| Compound | System | Theory | Remark | Result |
|---|---|---|---|---|
| SiO₂ (amorphous) | reaction Si-O + H2S → Si-SH + H-O of one molecule with one Si-O bond, at one 1.62 Å bond picked as typical, with the attacked Si bonded to 4 O, and the leaving O to 2 Si at an angle of 128° to the bond, before the molecule comes | r²SCAN+rVV10 | a learned potential made the glass | Bader charge of the attacked Si 3.27 e; Bader charge of the leaving O -1.63 e |
| antipolar orthorhombic (Pbca) Hf0.5Zr0.5O2 with Ce on 6.25% of the cation sites | clamped to the polar phase's (001) plane at 0% biaxial strain, in its own lowest orientation, one quasi-random Hf15Zr15Ce2O64 cell | GGA-PBEsol | not checked against measurements | energy relative to the polar Pca21 film -8.6 meV per formula unit |
| H₂SO₄-induced splitting of Si(OSiH₃)F₂-OSiH₃ (SiO₂ model cluster) at its Si–O bond under aqueous conditions | 3 further explicit waters, etchant at 1 mol/L, its parts already together, associative path | LC-ωPBE-D3(BJ)/SMD//B3LYP-D4 | this method missed its lab check; in ωB97M-V/SMD it lies below a neighboring minimum, so is no barrier from that side | Gibbs energy of the second transition state relative to the separated reactants (H transfer, 25 °C) 66.2 kJ/mol; Gibbs energy of the third transition state relative to the separated reactants (Si-O breaks and H transfer, 25 °C) 67.9 kJ/mol |
| (110) surface of molybdenum with a 2×1 superstructure of oxygen in threefold hollows at half-monolayer coverage | surface Mo atom (bonded to O and 10 Mo, and to O and C of the adsorbate; 1.1 Å below the adsorbate-free surface's top heavy atom) beside intact adsorbed butanal, coverage 0.89 per nm² | PBEsol ΔSCF on r²SCAN+rVV10 geometries | its lab check passed, but had no case like this | core-level Mo 3d5/2 binding energy (from the Fermi level, calibrated to one measured line) 228.28 eV; core-level Mo 3d5/2 binding-energy shift (relative to the substrate's own line) 0.38 eV |